Simulation summary

We ran DFT-PBE on K2TlIn (F-43m, cubic) (uniaxially strained by -2.4% along [110]) and found that its calculated band gap is 0.00 eV. We ran PBE+D3(BJ) on Sc4Se3Te3 (Pm, monoclinic) and found that its calculated band gap is 0.00 eV. We ran DFT (LDA) on BiNbO4 (Cmmm) and found that its calculated band gap is 1.30 eV. Measurements on BiNbO4 (phase not stated) find a band gap of 2.6 eV. We ran HSE06@PBE on LaYGa2O6 (P-3m1, trigonal) and found that its calculated band gap is 4.02 eV. When orthorhombic perovskite barium metaplumbate is calculated with DFT-PBEsol, the calculated band gap is 0.21 eV. We ran WC on Hf3SnO8 (C2/m, monoclinic) (lattice parameters set to Ge3SnO8 values) (remark: doubtful: a control may not isolate what it is meant to, or may not be quite as described) and found that its calculated band gap is 3.67 eV. When wurtzite ZnS (P63mc) is calculated with PBE0@PBE, the calculated band gap is 4.20 eV. In the lab, it shows a band gap of 3.91 eV (2H, 2 K, gap at Gamma). We ran PBE0@PBE on cesium calcium iodide (CsCaI3) (Pnma, orthorhombic) (lattice parameters set to RbCaI3 values) and found that its calculated band gap is 5.34 eV.